First-principles data

Task: estimate the learned potential, on a structure that it relaxed and DFT didn't result for a (010)-oriented Ti₁₀O₁₃ surface (C2/m, #12) (slab: large).
Answer: adsorption energy of H by a learned potential, on a structure that it relaxed and DFT didn't 0.021 eV

Task: estimate the r²SCAN+rVV10 result for the (010) surface of Mg4ZnSe5 (Cmc21).
Answer: surface energy 0.57 J/m²

Q: What does r²SCAN+rVV10 give for Ti8ON3 (C2/m)?
A: The computed band gap is 0.00 eV.

Task: estimate the RPA, on RPBE's structures result for a (001)-oriented Zr₃NiGe₃ surface (C2/m, #12).
Answer: adsorption energy of CO in the RPA -1.14 eV

Q: What does derived from HSE06, and from the study of a defect (r²SCAN, against HSE06's band edges, with one trapped carrier's self-interaction removed) give for Li_Zn in ordered Mg₀.₂₅Zn₀.₇₅Se (P-43m, #215)?
A: The distance of the dopant's acceptor level from the nearer band edge is 0.40 eV.

Q: What does r2SCAN give for a (40-3)-oriented Pd₈Au₃ surface (C2/m, #12)?
A: The surface energy is 1.60 J/m².

Q: What does RPBE give for the (130) surface of Zn2InBi5 (Cm)?
A: The surface energy is 0.19 J/m².

Task: estimate the r2SCAN result for dicalcium magnesium disilicate (Ca₂MgSi₂O₇) (P-42₁m, #113).
Answer: net magnetic moment 0.00 μB per atom

Q: What does HSE06, as a correction to r²SCAN give for a (01-12)-oriented ZnHfO₃ surface (R-3c, #167)?
A: The ionisation energy by HSE06 is 7.07 eV and the electron affinity by HSE06 is 1.82 eV.

Task: estimate the HSE06 result for Cs2CdBr4 (Pnma).
Answer: computed band gap 4.55 eV

Task: estimate the DD-RSH-CAM with spin-orbit coupling result for CdAl₄As₄S (Cm, #8).
Answer: computed band gap 2.52 eV

Task: estimate the r2SCAN result for a (100)-oriented PdSi₂₆C₂₇ surface (F-43m, #216).
Answer: surface energy 3.26 J/m²

Task: estimate the the study of a defect (r²SCAN+rVV10, against HSE06's band edges) result for Scᵢ in hexagonal GST-147 (P-3m1, #164).
Answer: defect's formation energy in mid-gap, under the growth that favours it 1.95 eV and interstitial's formation energy in mid-gap, from its element -1.44 eV

Task: estimate the HSE06 result for Ge(SeO₃)₂ (P2₁/c, #14).
Answer: volume 14.3 Å³ per atom

Task: estimate the PBE0 result for Ba₇Ge(O₂)₈ (P1, #1) (nonmagnetic calculation).
Answer: computed band gap 4.97 eV

Task: estimate the r²SCAN+U result for a (111)-oriented In₃VO₆ surface (Ia-3, #206) (on: cation) (remark: with the H2O and NH3 split).
Answer: adsorption energy of H2O on a metal or metalloid ion less that of NH3 0.45 eV

Q: What does r2SCAN give for Ac5GaTe4 (I4/m)?
A: The elongation of the equilibrium shape is 1, the flatness of the equilibrium shape is 1.002, the share of the equilibrium shape on its main form of face is 42 %, the mean surface energy of the equilibrium shape is 0.51 J/m², the formation energy of a 5 nm particle is -1.417 eV per atom and the sphericity of the equilibrium shape is 0.84.

Task: estimate the HSE06, as a correction to r²SCAN+rVV10 result for the (100) facet of bismuth sulfide (Bi₂S₃) (Pnma, #62).
Answer: ionisation energy by HSE06 6.00 eV and electron affinity by HSE06 at the most stable face 4.14 eV

Q: What does r2SCAN give for the (122) surface of Mg6Ni (P-1) (no spin)?
A: The surface energy is 0.84 J/m².

Q: What does r2SCAN give for a (211)-oriented Ru₂NbAl surface (Fm-3m, #225)?
A: The surface energy is 3.14 J/m².

Task: estimate the PBEsol result for the (023) facet of dititanium nitride (Ti₂N) (Cmcm, #63).
Answer: work function 3.69 eV

Task: estimate the the study of adsorption in HSE06 (starting from r²SCAN's structures) result for a (100)-oriented ordered Sr₀.₂₅Ca₀.₇₅HfO₃ surface (Pm, #6) (remark: on one of two sides that nearly tie).
Answer: adsorption energy of F by HSE06 0.69 eV

Task: estimate the the study of doping limits (r²SCAN+rVV10, against HSE06's band edges) result for BiScS3 (Pnma).
Answer: p-type doping limit above the valence-band top 0.23 eV and n-type doping limit below the conduction-band bottom 0.17 eV

In experiments on SiSe2 (phase not stated), the band gap is 2.4 eV.
Task: estimate the GW (G0W0 from r²SCAN) result for orthorhombic silicon diselenide (start: r²SCAN).
Answer: computed band gap 3.19 eV

Q: What does r2SCAN give for A15 Mo₃Ge?
A: The net magnetic moment is 0.00 μB per atom.

Task: estimate the r²SCAN+rVV10 result for NiTiTe₂ (Cmce, #64).
Answer: density 6.63 g/cm³, energy above competing phases -30 meV/atom, cohesive energy 4.38 eV/atom and states at Fermi level 0.26 per eV per atom

Task: estimate the r2SCAN result for a (105)-oriented Ta₃W₂ surface (I4/mmm, #139).
Answer: surface energy 2.97 J/m²

Task: estimate the r2SCAN result for Va_Nb× in InNb₃O₉ (P2₁, #4) (Nb-rich).
Answer: formation energy 13.40 eV

Task: estimate the r2SCAN result for Sn₈Ge₁₅RuO₄₈ (P1, #1).
Answer: largest atomic moment 0.97 μB and magnetisation 0.02 T

Task: estimate the r²SCAN+rVV10 result for a (11-2)-oriented Y₅Ir₂O₁₂ surface (C2/m, #12).
Answer: surface energy 1.23 J/m²

Q: What does DD-r²SCANH with spin-orbit coupling give for beta-lead tellurite?
A: The computed band gap is 4.17 eV.

Task: estimate the r²SCAN+rVV10 result for Li₂Mn₃I₈ (R-3m, #166).
Answer: largest atomic moment 4.55 μB, magnetisation 0.00 T and lead of parallel spins over the best other order -6 meV per magnetic atom